Compound & Symmetry & Functional & Computed band gap [eV] \\
\hline
KYCoBr6 & C2, no. 5 & DFT-HSE06 & 4.01 \\
Ca2MnIr4Ga3 & P-4m2, no. 115 & DFT-r2SCAN & 0.00 \\
BaPt2O6 & P-31m, no. 162 & DFT-HSE06 & 0.00 \\
C6H7ClO4S & P212121, no. 19 & DFT-HSE06 & 5.45 \\